Simulation summary

When one impact of a neutral 25 eV Ar atom on amorphous SiO2 with 2.1 OSiMe3 and 2.1 OH per nm² (incident along the normal, aimed at a point 0.1 Å from the highest Si atom, on a line that passes 1.55 Å from H 1.8 Å above the top and 1.67 Å from H 1.9 Å above the top, slab at 0 K, at the moment of the greatest force on the projectile) is calculated with r2SCAN+rVV10 on r2SCAN geometries (remark: not checked against measurements; one trajectory, not a mean; a learned potential made the glass), the potential energy (relative to the slab at rest and the projectile far away) is 13.31 eV. When an O atom (neighbours Ga at 1.86 Å (which has 4 O), Zn at 2.06 Å (5 O), In at 2.34 Å (6 O), In at 2.48 Å (5 O)) in amorphous In-Ga-Zn-O (In:Ga:Zn = 3:1:1) (quenched structure 6, no defects, broadening of 1 eV, energy axis shifted so the ZnO peak matches experiment) is calculated with r2SCAN with half a core hole (remark: such values missed their lab check; a learned potential made the glass), the onset of the O K-edge absorption (where the cross-section reaches 0.25 Mb) is 531.65 eV, the centroid of the O K-edge absorption (over 528 to 548 eV) is 538.54 eV, the peak energy of the O K-edge absorption (1st of 3 peaks) is 534.4 eV, the peak energy of the O K-edge absorption (2nd of 3 peaks) is 538.0 eV and the peak energy of the O K-edge absorption (3rd of 3 peaks) is 545.0 eV.